We ran r2SCAN meta-GGA on MnAl6 in Cmcm and found that its E_form is -0.12 eV per atom. Experiment gives it a formation enthalpy of -0.134 eV/atom (298 K). When half-Heusler LiGaSn in No. 216 is calculated with r²SCAN+rVV10, the volume per atom is 20.8 Å³/atom.